Formula & Symmetry & Theory & Result \\
\hline
Ir$_2$Sc & P6$_3$/mmc & r2SCAN & 3d-projected local density of states at the Fermi level per eV per scandium atom 0.32; 5d-projected local density of states at the Fermi level per eV per iridium atom 0.26 \\
GaBa$_5$Si$_2$ & I4/mcm & r2SCAN & 5d-projected local density of states at the Fermi level per eV per barium atom 0.34; 4s-projected local density of states at the Fermi level per eV per gallium atom 0.008; 4p-projected local density of states at the Fermi level per eV per gallium atom 1.02; 3p-projected local density of states at the Fermi level per eV per silicon atom 0.39 \\
Y2PtCuGa4 & Amm2 & r2SCAN & 4d-projected local density of states at the Fermi level per eV per yttrium atom 0.50; 5d-projected local density of states at the Fermi level per eV per platinum atom 0.13; 3d-projected local density of states at the Fermi level per eV per copper atom 0.084; 4s-projected local density of states at the Fermi level per eV per gallium atom 0.023; 4p-projected local density of states at the Fermi level per eV per gallium atom 0.17 \\
Co$_4$Fe$_3$V$_2$ & C2/m & r2SCAN & 3d-projected local density of states at the Fermi level per eV per vanadium atom 1.03; 3d-projected local density of states at the Fermi level per eV per iron atom 0.45; 3d-projected local density of states at the Fermi level per eV per cobalt atom 0.67 \\
MnKTe$_2$ & I$\bar{4}$m2 & r2SCAN+rVV10 & 3d-projected local density of states at the Fermi level per eV per manganese atom 0.20; 5s-projected local density of states at the Fermi level per eV per tellurium atom 0.006; 5p-projected local density of states at the Fermi level per eV per tellurium atom 0.61 \\
Fe6Al5 & C2/m & r2SCAN & 3d-projected local density of states at the Fermi level per eV per iron atom 0.50; 3p-projected local density of states at the Fermi level per eV per aluminum atom 0.17 \\
Bi$_3$La & I4/mmm & r2SCAN+rVV10 & 5d-projected local density of states at the Fermi level per eV per lanthanum atom 0.44; 4f-projected local density of states at the Fermi level per eV per lanthanum atom 0.19; 6s-projected local density of states at the Fermi level per eV per bismuth atom 0.036; 6p-projected local density of states at the Fermi level per eV per bismuth atom 0.58 \\
LiO$_8$ & P2/m & r2SCAN+rVV10 & 2p-projected local density of states at the Fermi level per eV per oxygen atom 0.15 \\
AlPtAu$_2$ & P4mm & r2SCAN & 5d-projected local density of states at the Fermi level per eV per gold atom 0.081; 5d-projected local density of states at the Fermi level per eV per platinum atom 0.27; 3p-projected local density of states at the Fermi level per eV per aluminum atom 0.24 \\
ZnNiTi & P$\bar{6}$2m & r2SCAN & 3d-projected local density of states at the Fermi level per eV per titanium atom 1.16; 3d-projected local density of states at the Fermi level per eV per nickel atom 0.45; 3d-projected local density of states at the Fermi level per eV per zinc atom 0.016 \\
ZnMg$_{14}$Sb & Amm2 & r2SCAN & 3d-projected local density of states at the Fermi level per eV per zinc atom 0.005; 5s-projected local density of states at the Fermi level per eV per antimony atom 0.019; 5p-projected local density of states at the Fermi level per eV per antimony atom 0.35 \\
Nb2MnRh9 & P4/mmm & r2SCAN & 4d-projected local density of states at the Fermi level per eV per niobium atom 0.44; 3d-projected local density of states at the Fermi level per eV per manganese atom 0.49; 4d-projected local density of states at the Fermi level per eV per rhodium atom 0.71 \\